formula; space group; system; functional; enthalpy relative to the P42/mnm phase [meV atom⁻¹]
CSe2; P42/mnm; at 2 GPa, started as P41212; DFT-LDA; 0.44